formula, space group, case, theory, average distance between the defect C atom and 3 neighboring Al atoms [Å]
α-Al2O3, R-3c, "C on O's site next to interstitial Cu, charge -1, C1 symmetry", RPBE at r2SCAN's lattice, 1.886